Co7Mn3 (P4/mmm) by PET-OMat-S (machine-learned potential) (remark: not the ground state) → atomic volume 10.8 Å3/atom
ZnCu2RuY4 (R-3m) by HSE06 → D(E) averaged from about 0.2 eV below to about 0.2 eV above EF 0.548 states/eV per atom
Cu5YLa4 (P4/mmm) by HSEsol → D(E) averaged from about 0.2 eV below to about 0.2 eV above EF 0.658 states/eV per atom
Pd12AgSn3 (P4/mmm), Bi substituting for Sn (site 1 of 2), 1 in 6 by HSE06 → D(E) averaged from about 0.4 eV below to about 0.4 eV above EF 0.437 states/eV per atom
IrRuCaSi2 (I-4m2), neutral Ir vacancy defect, supercell size: 25 atoms by r²SCAN+SOC → D(E) averaged from about 0.4 eV below to about 0.4 eV above EF 0.465 states/eV per atom
Zr2HfSeSTe4 (Cm) by rev-vdW-DF2 → atomic volume 28.2 Å3/atom
YSc2H3I6 (Cm) by mBEEF → hole eff. mass (directional harmonic avg.) 1.403 m_e
BiCu, atomically thin sheet by r²SCAN+SOC → vacuum work function 3.75 eV
Al5Pd2Ba (Immm), (010) face, 18.3 Å thick film by r²SCAN → D(E) averaged from about 0.2 eV below to about 0.2 eV above EF 0.359 states/eV per atom
Pb2FeC6N6 (P-3) by HSE06 → calculated smallest valence-to-conduction band gap at the same k-point 4.766 eV
MoW3Si8 (Cmmm), neutral O interstitial, 24-atom supercell, referenced to the pure elements by LAK (remark: doubtful: it includes the strain energy of another functional's geometry) → E_f 1.93 eV
V9Mo2 (C2/m) by HSE06 → calculated bandgap energy 0.00 eV
MoW3C4 (Imm2), (100) face, 7.2 Å thick film by r²SCAN+SOC → calculated bandgap energy 0.00 eV
Al4Pt2Rh (R-3m) by TM → D(E) averaged from about 0.2 eV below to about 0.2 eV above EF 0.149 states/eV per atom
Al2Pd3Hf (P-3m1), (10-10) face, 7.7 Å thick film by r²SCAN → average nearest-neighbor distance ⟨dNN⟩ 2.560 angstrom, distance between the top and bottom atomic planes of the slab 6.565 angstrom, shortest interatomic distance 2.498 angstrom
AlIrTiMg (F-43m), (110) face, 8.8 Å thick film by r²SCAN → specific surface energy 1.89 J/m²
AlSnS2 (R-3m) by r²SCAN+rVV10 → D(E) averaged from about 0.4 eV below to about 0.4 eV above EF 0.173 states/eV per atom
OsCdF6 (R-3), neutral Cd vacancy defect, supercell size: 32 atoms by r²SCAN+rVV10 (remark: doubtful: the run may have ended in a false, metastable or unconverged electronic or spin state) → D(E) averaged from about 0.4 eV below to about 0.4 eV above EF 0.234 states/eV per atom, spin polarization near the Fermi level -100 %
silver(I) nitrate (AgNO3) (P2_12_12), (001) face, 15.3 Å thick film by r²SCAN+SOC → valence band maximum below the vacuum level 6.67 eV
Al8Cr4Yb (I4/mmm), Co incorporated on the Cr sublattice, 25% Co doping by GGA-PBEsol → unit-cell edge length a 8.747 angstrom, c-axis length 5.051 angstrom, mean dopant–neighbour distance over the 10 closest atoms 2.562 angstrom, change in average atomic volume -0.890 %
Ni2PtRu (P4/mmm) by PET-OMat-S (machine-learned potential) → single-crystal elastic constant C44 131.0 GPa, VRH Poisson's ratio 0.310, polycrystalline longitudinal elastic wave velocity vl 5.238 km/s, transverse elastic wave velocity in the polycrystal 2.751 km/s, elastic Debye temperature θD 391.8 K
InAl2As3 (Cmc21), (100) surface, 12.3 Å film by HSE06 → calculated smallest valence-to-conduction band gap at the same k-point 2.376 eV
Rh4Ru4Mn4Si3Ge (P-43m) by PET-OMat-S (machine-learned potential) → ΔHf -0.47 eV per atom
CuTiGe (P63mc), (11-20) surface, 8.1 Å film by OFR2 → D(E) averaged from about 0.2 eV below to about 0.2 eV above EF 0.716 states/eV per atom